DFT-PBE predicts that rutile titanium dioxide [P42/mnm] has a theoretical smallest direct gap of 1.822 eV. Experimentally, it has a smallest direct gap of 3.2 eV (rutile).

WC predicts that cubic cesium lead fluoride [Pm-3m] ((001) in-plane biaxial strain of +2%) has a theoretical smallest direct gap of 2.821 eV.

DFT-PBEsol gives N8SnZr5 [R-3m] a theoretical smallest direct gap of 1.214 eV.

HSE06@PBE predicts that AgBiS2 [R-3m] (+1.2% uniaxial strain along [11-20]) has a theoretical smallest direct gap of 1.658 eV.